Compound & Space group & System & Method & Bulk modulus [GPa] \\
\hline
strontium gold phosphide (Sr$_2$AuP) & R3m & on the lattice of Ba2AuP & PBEsol & 18 \\
titanium tantalum vanadium nitride (Ti$_2$TaVN$_2$) & P4mm & - & PET-OMat-S (machine-learned potential) & 207 \\
Ti2PtNiCu2Al2 & P-4m2 & - & HSE06 & 168 \\
VRu7 & Fm-3m & on the lattice of VNi7 & MACE-MPA-0 (machine-learned potential) & 790 \\
SrLaPSe & R3m & - & PBEsol & 58 \\
K2Hg2STeSe & Cm & - & MACE-MPA-0 (machine-learned potential) & 14 \\
CoMn & P4/mmm & on the lattice of IrMn & PBEsol & 44 \\
gallium bismuth selenide (GaBiSe$_2$) & C2/c & - & MACE-MPA-0 (machine-learned potential) & 57 \\